Simulation summary

Formula  Symmetry  Case  Functional  Remark  Result
dried amorphous SiO2, with strained, exposed Si and 1.4 free OH per nm²  -  inhibitor layer of aniline (bound by aniline → C6H6N* + H*, opening a bond of the surface), 1.45 nm² cell  optB88-vdW//r2SCAN+rVV10  r2SCAN+rVV10 missed its lab check on layers' densities and losses; one more molecule would fit; one patch of a glass that a learned potential made; sensitive to the site; the slab has a lower form  saturation coverage (until sites run out or further molecules gain over 1.2 eV less than the first) 1.4 molecules per nm²
gas-phase dissociative ionization e⁻ + MoCl2(OMe) → MoCl(OMe)⁺ + Cl + 2 e⁻  -  -  PBE0-D3(BJ)//ωB97X-D3(BJ)  not checked against measurements  thermochemical threshold energy at 0 K 11.62 eV
amorphous InGaZnO4 with a low mass density of 5.53 g cm⁻³  -  O atom (bonded to 1 In, 1 Ga and 1 Zn at 1.82 to 2.09 Å), defect-free, quenched sample 5  LAK on r2SCAN geometries  such values missed their lab check; a learned potential made the glass  quadrupole coupling C_Q of ¹⁷O 3.82 MHz
the reaction CH3C(CH)N* → CH3C(C)N* + H* on Mo(321)  -  -  rev-vdW-DF2  -  C-H distance in the transition state (breaking bond) 1.49 Å; magnitude of the transition state's imaginary frequency (rigid slab) 923 cm-1; net Bader charge on the adsorbate in the transition state -1.64 e; zero-point correction to the forward barrier -0.16 eV
OH⁻ formation from RhO(OH)2 by gas-phase DEA with loss of neutral RhO(OH)  -  -  CCSD(T)//ωB97X-D3(BJ)  not checked against measurements; some of this molecule's thresholds have a large triples correction  thermochemical threshold energy at 0 K 1.34 eV
Ta2N  No. 162  vacancy-assisted molybdenum migration, on Ta's site, paired with a vacancy of Ta  r²SCAN  this method missed its lab check  activation energy of diffusion at a fixed vacancy concentration 3.39 eV
hydroxylated monoclinic HfO2(-111), with 2.3 terminal OH and 2.3 bridging OH per nm²  -  surface Hf atom (bonded to 6 O, and to Ru of the adsorbate; 1.9 Å below the adsorbate-free surface's top heavy atom) beside the adsorbed product of the step O-H* + RuCp2 → O-Ru(C5H5)* + CpH, coverage 0.76 per nm²  r2SCAN ΔSCF on r2SCAN+rVV10 geometries  its lab check passed, but had no case like this; its calibration, in a metal, may not carry over; the product may have lower forms; less sure for a transition metal in a compound  core-level Hf 4f7/2 binding energy (from the vacuum level of the adsorbate-free surface, calibrated to one measured line) 21.00 eV
[Ru(C6H4O2)(H2O)4]+ in water  -  octahedral, doublet, ligand bound by 2 phenolic O; ligand, in any protonation state: catecholate  B3LYP-D4/C-PCM with no outer waters  -  O-H bond length of the most positive H 0.973 Å; zero-point energy 495.7 kJ/mol; coordination number of Ru 6
CH3CH2CH2 on Si-terminated TaSi2(10-12)  -  -  optB88-vdW//rev-vdW-DF2  the same calculation in rev-vdW-DF2 missed its lab check  formation energy (against CH4(g) and H2(g)) 1.17 eV
a Si dangling bond (backed by two C and one N) near the interface of nitrided SiO2 on 4H-SiC(11-20)  -  0.6 Å into the 4H-SiC from interface 1, total charge 0, reaction: Si• + H2O → Si-OH + H  r²SCAN  one path at one site in one model; an end point may not be fully relaxed; not checked against measurements  energy of the initial state relative to the neutral dangling bond alone and H2O in the gas 0.02 eV
the reaction SiHBr2* → SiHBr* + Br* on Si-terminated NbSi2(10-12)  -  -  harmonic transition-state theory on r2SCAN+rVV10//rev-vdW-DF2  the same calculation in rev-vdW-DF2 missed its lab check on barriers; no saddle, as the path falls straight to the products  log10 of the forward rate constant in s⁻¹ (200 °C) 13.0; log10 of the forward rate constant in s⁻¹ (300 °C) 13.1; log10 of the forward rate constant in s⁻¹ (400 °C) 13.0; log10 of the backward rate constant in s⁻¹ (300 °C, per site at unit coverages) 5.0
Si-N bond breaking by H2O (H2SO4-assisted, aqueous, Si3N4 cluster model Si(NH2)3-NHSiH3)  -  3 further explicit waters, etchant at 1 mol/L, its parts already together, an alternative to the lowest path found, associative path  LC-ωPBE-D3(BJ)/SMD//B3LYP-D4  this method missed its lab check; rough, as a constrained structure stands in for a saddle; ωB97M-V's Si-N barriers are far below those from measured etch rates  Gibbs energy barrier at 25 °C (largest rise from the reactants or any minimum reached first) 54.8 kJ/mol
a shorted capacitor of tetragonal (P4mm) BaTiO3 (001) between RuO2-ended SrRuO3(001) electrodes  -  25 cation planes thick, ending in BaO, cubic perovskite SrRuO3 strained to fit the film, abrupt single-domain model  r2SCAN+rVV10  not checked against measurements; a band edge is near the Fermi level in r2SCAN+rVV10, so carriers may spill into the film  out-of-plane polarization in the film's middle as a share of the bulk's 77 %
Heusler ScCu2In  Fm-3m  -  r²SCAN  not checked against measurements  electron-phonon coupling constant λ 0.292; transport electron-phonon coupling constant λ_tr 0.324; logarithmic average phonon energy ω_log 13.5 meV
MoPt2-type Ni2V  -  r2SCAN structure, axes a < b < c  HSE06 + Boltzmann transport with a constant relaxation time  the same calculation in r2SCAN missed its lab check on Hall coefficients for a constant mean free path; a component's sign depends on the scattering that is assumed; so anisotropic that a polycrystal's value can lie far from the mean  ordinary weak-field Hall coefficient at 295 K (negative if electron-like) (field along a) 0.919 ×10⁻¹⁰ m³/C; ordinary weak-field Hall coefficient at 295 K (negative if electron-like) (field along b) -0.624 ×10⁻¹⁰ m³/C; ordinary weak-field Hall coefficient at 295 K (negative if electron-like) (field along c) 0.614 ×10⁻¹⁰ m³/C; ordinary weak-field Hall coefficient at 295 K (negative if electron-like) (averaged over directions) 0.303 ×10⁻¹⁰ m³/C
gas-phase reaction SiH3(vinyl) → SiH4 + C2H2  -  -  CCSD(T)//PBE0-D3(BJ)  not checked against measurements  reaction enthalpy at 298 K 166.5 kJ/mol